Calculations on hafnium zirconium oxide (Hf3ZrO8) in P-42m with DFT-PBEsol (remark: doubtful) yield a minimum first-shell distance around O of 2.048 angstrom.